CaIrZn2 (space group Cmcm) by optB88-vdW (remark: doubtful: it includes the strain energy of another functional's geometry) => ΔE$_f$ -0.43 eV per atom
B1 ScSe by r2SCAN => ΔE$_f$ -1.82 eV per atom
VCo$_3$Ni$_3$ (space group P6$_3$/m) by SevenNet-l3i5 (machine-learned potential) => ΔE$_f$ -0.15 eV per atom
BaSn$_2$Te$_3$ (space group Pmc2$_1$) by PBEsol => ΔE$_f$ -0.74 eV per atom
NdB$_3$O$_6$ (space group C2/c) by r2SCAN (remark: doubtful: it includes the strain energy of another functional's geometry) => ΔE$_f$ -2.99 eV per atom
KFeO$_3$ (space group R-3m) by PBEsol => ΔE$_f$ -1.34 eV per atom
BaCa$_2$RuFe$_2$O$_9$ (space group P3m1) by HSE06 (remark: doubtful: it includes the strain energy of another functional's geometry) => ΔE$_f$ -1.98 eV per atom
Sc$_2$Mn$_3$Ge (space group P6$_3$/mmc) by HSE06 (remark: doubtful: it includes the strain energy of another functional's geometry) => ΔE$_f$ 0.59 eV per atom